crystal; space group; case; functional; remark; result
FeCo4Ni7; P-1; (001) surface, 18.0 Å film; BEEF-vdW; -; magnetic moment per atom 1.2 μB/atom
hexagonal Au4PdSr; #187; -; r²SCAN; doubtful; density of states N(E) averaged over approximately E_F ± 0.4 eV 0.254 states/eV per atom